When Cu replacing Be (CuBe) (site 2 of 2) in SnBe<sub>2</sub>SiAs<sub>4</sub> (space group #82) (1 in 10) is calculated with PBEsol, the theoretical largest E<sub>g</sub> near the Fermi energy is 0.501 eV and the theoretical HOMO-LUMO gap is 0.000 eV.
We ran r2SCAN on AgPd<sub>2</sub>Sc<sub>2</sub>(100) (space group #127) (11.0 Å film) and found that its surface energy is 1.5 J/m^2.
We ran r2SCAN+D3(BJ)-ATM on Si replacing As (SiAs) in Ga<sub>5</sub>InP<sub>4</sub>As<sub>2</sub> (space group #21) (1 in 4) and found that its substitution energy is 1.7 eV.
We ran LDA on a neutral Ga-on-Sb antisite (site 1 of 4) in GaAl5Sb6 (space group Pmm2) (48-atom cell) (remark: doubtful) and found that its total spin moment m<sub>s</sub> of the cell is 0.003 Bohr magnetons.
When neutral Co on the Al site (CoAl) in Al<sub>2</sub>NiPtCo<sub>4</sub> (space group #12) (32-atom cell) is calculated with HSE06 (remark: doubtful: the cells may be in different spin or electronic states, so their differences needn't come from the stated change), the DOS within ~0.4 eV of E<sub>F</sub> is 0.275 states/eV per atom, the spin polarization near E<sub>F</sub> is -8.70 %, the total spin moment m<sub>s</sub> of the cell is 34.52 Bohr magnetons and the largest atomic spin magnetic moment is 2.157 Bohr magnetons.
We ran PBEsol on Pb substituting for In (3-fold site) in Ba3In5 (space group P63/mmc) (1 in 20) and found that its substitution energy is -0.2 eV.
We ran r2SCAN on Se substituting for Sb (site 2 of 3) in Ga6P2AsSb3 (space group P3m1) (1 in 9) (remark: doubtful) and found that its substitution energy is -0.3 eV.
When Ni replacing Co (NiCo) (6-fold site) in Co<sub>4</sub>LaB (space group #191) (12.5% Ni) is calculated with LDA, the DOS within ~0.4 eV of E<sub>F</sub> is 1.277 states/eV per atom, the spin polarization near E<sub>F</sub> is -37.67 %, the total spin moment m<sub>s</sub> of the cell is 4.539 Bohr magnetons and the largest atomic spin magnetic moment is 1.444 Bohr magnetons.
When NiCo(001) (space group #62) (9.9 Å film) is calculated with r2SCAN, the largest atomic spin magnetic moment is 2.155 Bohr magnetons.
We ran vdW-DF2 on Cu<sub>3</sub>Ag<sub>2</sub> (space group #84) and found that its DOS within ~0.4 eV of E<sub>F</sub> is 0.271 states/eV per atom.
We ran rVV10 on NiPt<sub>2</sub>(001) (space group #139) (11.0 Å film) and found that its total magnetic moment per atom is 0.6 μ_B/atom.
When vanadium replacing Co in FeSi-type CoSi (1 in 16) is calculated with r2SCAN, the substitution energy is 1.2 eV.